- loss of one O atom from adsorbed MoO$_{2}$I$_{2}$ to the Mo(321) surface, leaving MoOI$_{2}$* and O*, at a NH precoverage of 12.6 per nm², slab cell with a surface area of 1.11 nm²: rev-vdW-DF2 (remark: the barrier may be too high, as the path starts above the reactants' lowest state; the layer rearranges into a higher form than its reference, and a lower one may exist) length of the breaking Mo-O bond in the transition state 2.57 Å, TS imaginary mode frequency with a frozen slab (absolute value) 56 1/cm, Bader charge on the adsorbate in the transition state (net) -1.55 e, ZPE correction to the forward barrier -0.01 eV
- vitreous SrTiO$_{3}$, reaction Sr-O + H2 → Sr-H + H-O of one molecule with one Sr-O bond, average of 3 typical bonds: r2SCAN+rVV10 (remark: barely checked against measurements; a learned potential made the glass; probably about 0.2 eV too low, to judge by coupled cluster on molecules; the search is unsure in glasses with a metal; reducing the cations instead may be far more favourable; many such bonds gave no path; at some sites the attacked bond doesn't fully break) E(TS) − E(free molecule) − E(empty glass) 1.65 eV
- gallium(III) nitride, B$_{\mathrm{Ga}}$-F$_{\mathrm{N}}$, charge +1, spin 1/2, about C1 symmetry, nucleus: N with 4 Ga at 1.93 to 1.95 Å, 1.95 Å from the atom with the most spin: r2SCAN on HSE06 geometries (remark: this charge is never the stable one; in a test radical the isotropic part was over 25% off the all-electron value) isotropic hyperfine parameter A$_{iso}$ of ¹⁴N 36.2 MHz, ¹⁴N anisotropic hyperfine constant b (A∥ = a + 2b) 3.13 MHz
- low-density a-InGaZnO$_{4}$ (ρ = 4.75 g/cm³), O atom (neighbours In at 2.08 Å (which has 4 O), In at 2.09 Å (5 O), In at 2.13 Å (3 O); 2.43 Å from the defect) at an O vacancy (charge 0; the missing O was bonded to 2 In and 1 Ga; nearest metals In at 1.5 Å, Ga at 1.7 Å, Zn at 2.5 Å, In at 2.7 Å and Ga at 3.0 Å), 1 eV line broadening, absolute energy scale set by the measured peak of ZnO: r2SCAN with a full core hole (remark: such values missed their lab check; a learned potential made the glass; includes a lasting rearrangement of the glass) O K-edge absorption threshold (taken at a cross-section of 0.25 Mb) 531.40 eV, center of gravity of the O K-edge absorption from 528 to 548 eV 538.19 eV, E$_{peak}$ (O K-edge XAS, peak 1 of 3) 532.8 eV, energy position of oxygen K-edge XANES peak 2 of 3 539.0 eV, photon energy at the 3rd of 3 O K-edge absorption maxima 545.0 eV